Within rev-vdW-DF2, an ordered monolayer of the thiol C18H38S (R-SH → RS* + ½ H2, R = octadecyl) on pristine Cu(100) (remark: this kind of calculation missed its lab check; without the metal adatoms that real thiolates bind) is found to have a packing density with the lowest energy per molecule among 3.94, 4.51 and 5.26 of 3.94 molecules/nm².
An ordered monolayer of the sulfonic acid C4H10O3S (R-SO3H → RSO3* + ½ H2, R = butyl) on pristine W(110) was studied in optB88-vdW on rev-vdW-DF2 geometries (remark: this kind of calculation missed its lab check), where its packing density with the lowest energy per molecule among 3.54, 4.04 and 4.72 equals 4.72 molecules/nm².
Within BEEF-vdW on rev-vdW-DF2 geometries, an ordered monolayer of the amine C12H27N (R-NH2 → RNH2*, R = dodecyl) on pristine Co(0001) (remark: this kind of calculation missed its lab check) is found to have a packing density with the lowest energy per molecule among 3.81, 4.76 and 5.44 of 4.76 molecules/nm².
An ordered monolayer of the amine C4H11N (R-NH2 → RNH2*, R = butyl) on bare Cu2O(111) surface was studied in rev-vdW-DF2 (remark: this kind of calculation missed its lab check; a non-stoichiometric surface may be more stable; at one density or more, not every molecule is bonded to the surface; at one density or more, includes a rearrangement of the surface), where its surface coverage giving the lowest energy per molecule, out of 3.23 and 4.84 equals 3.23 molecules/nm².
An ordered monolayer of the amine C18H39N (R-NH2 → RNH2*, R = octadecyl) on bare monoclinic WO3(001) was studied in BEEF-vdW on rev-vdW-DF2 geometries (remark: this kind of calculation missed its lab check), where its surface coverage giving the lowest energy per molecule, out of 1.84 and 3.69 equals 3.69 molecules/nm².
Within rev-vdW-DF2, an ordered monolayer of the thiol C12H26S (R-SH → RS* + H*, R = dodecyl, H* on a surface anion) on bare monoclinic HfO2(001) (remark: this kind of calculation missed its lab check; at one density or more, includes a rearrangement of the surface) is found to have a surface coverage giving the lowest energy per molecule, out of 2.53 and 3.79 of 3.79 molecules/nm².
Within r2SCAN+rVV10 on rev-vdW-DF2 geometries, an ordered monolayer of the phosphonic acid C18H39O3P (R-PO(OH)2 → RPO3H* + ½ H2, R = octadecyl) on bare Mo(110) (remark: this kind of calculation missed its lab check) is found to have a packing density with the lowest energy per molecule among 3.58, 4.09 and 4.77 of 4.77 molecules/nm².
Within optB88-vdW on rev-vdW-DF2 geometries, an ordered monolayer of the sulfonic acid C8H18O3S (R-SO3H → RSO3* + H*, R = octyl, H* on a surface anion) on clean monoclinic ZrO2(-111) (remark: this kind of calculation missed its lab check) is found to have a surface coverage giving the lowest energy per molecule, out of 2.25 and 4.51 of 2.25 molecules/nm².
An ordered monolayer of the thiol C2H6S (R-SH → RS* + ½ H2, R = ethyl) on pristine Ta(110) was studied in optB88-vdW on rev-vdW-DF2 geometries (remark: this kind of calculation missed its lab check), where its packing density with the lowest energy per molecule among 3.72, 4.35 and 5.21 equals 3.72 molecules/nm².
An ordered monolayer of the aminosilane C22H49NSi (O-H* + R-SiMe2(NMe2) → O-SiMe2R* + HNMe2, R = octadecyl) on hydroxylated α-Al2O3(0001), with 15.3 bridging OH per nm² was studied in BEEF-vdW on rev-vdW-DF2 geometries (remark: this kind of calculation missed its lab check), where its packing density with the lowest energy per molecule among 2.04, 2.56 and 3.41 equals 2.04 molecules/nm².
Within optB88-vdW on rev-vdW-DF2 geometries, an ordered monolayer of the carboxylic acid C9H18O2 (R-COOH → RCOO* + ½ H2, R = octyl) on pristine Au(111) (remark: this kind of calculation missed its lab check; without the herringbone reconstruction) is found to have a packing density with the lowest energy per molecule among 3.92, 4.58 and 5.49 of 5.49 molecules/nm².
Within optB88-vdW on rev-vdW-DF2 geometries, an ordered monolayer of the phosphonic acid C4H11O3P (R-PO(OH)2 → RPO3* + H2, R = butyl) on bare TiN(100) surface (remark: this kind of calculation missed its lab check) is found to have a packing density with the lowest energy per molecule among 3.2, 3.74 and 4.48 of 3.20 molecules/nm².
An ordered monolayer of the carboxylic acid C13H10O2 (R-COOH → RCOO* + ½ H2, R = biphenyl-4-yl) on pristine Ru(0001) was studied in rev-vdW-DF2 (remark: this kind of calculation missed its lab check), where its packing density with the lowest energy per molecule among 3.17, 3.97 and 4.54 equals 4.54 molecules/nm².
Within BEEF-vdW on rev-vdW-DF2 geometries, an ordered monolayer of the thiol C11H22S (R-SH → RS* + H*, R = undec-10-enyl, H* on a surface anion) on clean anatase TiO2(101) surface (remark: this kind of calculation missed its lab check; at one density or more, protons moved, so the layer isn't quite the equation's product) is found to have a packing density with the lowest energy per molecule among 2.58, 3.45 and 5.17 of 2.58 molecules/nm².
An ordered monolayer of the silanetriol C4H12O3Si (O-H* + R-Si(OH)3 → O-Si(OH)2R* + H2O, R = butyl) on α-quartz SiO2(0001) with 9.7 geminal silanols per nm² was studied in optB88-vdW on rev-vdW-DF2 geometries (remark: this kind of calculation missed its lab check; the silanes aren't cross-linked; at one density or more, includes a rearrangement of the surface), where its surface coverage giving the lowest energy per molecule, out of 3.25 and 4.87 equals 4.87 molecules/nm².
Within optB88-vdW on rev-vdW-DF2 geometries, an ordered monolayer of the thiol C8H18S (R-SH → RS* + ½ H2, R = octyl) on bare Rh(111) (remark: this kind of calculation missed its lab check) is found to have a packing density with the lowest energy per molecule among 4.02, 4.6 and 5.36 of 4.02 molecules/nm².
Within rev-vdW-DF2, an ordered monolayer of the thiol C4H10S (R-SH → RS* + ½ H2, R = butyl) on pristine Pt(111) (remark: this kind of calculation missed its lab check) is found to have a packing density with the lowest energy per molecule among 3.75, 4.28 and 5 of 3.75 molecules/nm².